First-principles data

| crystal | case | functional | remark | result |
|---|---|---|---|---|
| reaction 1/2 [RuCl2(CO)3]2(g) + H2O(g) → Ru(s) + CO2(g) + 2 CO(g) + 2 HCl(g) | - | rev-vdW-DF2 | this method missed its lab check, putting depositions too far uphill | electronic reaction energy 2.40 eV; reaction free energy with each gas at 1 bar (200 °C) -0.21 eV; reaction free energy with each gas at 1 bar (300 °C) -0.69 eV; reaction free energy with each gas at 1 bar (400 °C) -1.16 eV |
| surface reaction CH3CH2I* → CH3CHI* + H* on the (111) face of rhodium at an initial methylcyclopentadienyl (MeCp) coverage of 1.9 nm⁻² | cell cross-section 1.57 nm^2 | r²SCAN+rVV10//rev-vdW-DF2 | not checked against measurements; an adsorbed state may be short-lived; the slab's lower magnetic state isn't used | reaction energy (each species adsorbed separately) 0.45 eV |